Computed values

Ca4MgCdNiS7 in R3m | DFT-r2SCAN | compression modulus: 71 GPa
LiZr$_{8}$CoPd$_{8}$Pb$_{8}$ in P$\bar{4}$2m, No. 111 | DFT-r2SCAN | compression modulus: 117 GPa
Ba3Ni2SeO9 in P3m1 | r²SCAN+U | compression modulus: 104 GPa
Er$_{4}$MgCo in F$\bar{4}$3m, No. 216 | DFT-r2SCAN | compression modulus: 55 GPa
CuNiF$_{7}$ in P$\bar{1}$, No. 2 | DFT-r2SCAN | compression modulus: 21 GPa
Fe$_{4}$CuAl$_{5}$ in P4/m, No. 83 | DFT-r2SCAN | compression modulus: 135 GPa
Cu$_{3}$CdO$_{4}$ in Pm$\bar{3}$n, No. 223 | r²SCAN+U | compression modulus: 177 GPa
ZnTi$_{2}$Te$_{4}$ in Fd$\bar{3}$m, No. 227 | DFT-r2SCAN | compression modulus: 55 GPa
WCo$_{5}$Ir$_{2}$B$_{2}$ in C2/m, No. 12 | DFT-r2SCAN | compression modulus: 267 GPa
K$_{3}$Ta$_{2}$TcO$_{8}$F in Cmmm, No. 65 | DFT-r2SCAN | compression modulus: 171 GPa
K$_{3}$Mn$_{5}$Al$_{2}$Ge$_{2}$O$_{18}$ in P1, No. 1 | r²SCAN+rVV10 | compression modulus: 75 GPa
Mn2FeIr in P3121 | DFT-r2SCAN | compression modulus: 145 GPa